First-principles data

Q: What does HSE06+SOC give for positive charge carriers (holes) in Rb₂S₂ in P6̄2m, #189?
A: The Seebeck coefficient at 600 K (doping 1e+18 per cm³) is 818 μV/K, the Seebeck coefficient at 600 K (doping 1e+19 per cm³) is 620 μV/K, the Seebeck coefficient at 600 K (doping 1e+20 per cm³) is 422 μV/K and the Seebeck coefficient at 600 K (doping 1e+21 per cm³) is 228 μV/K.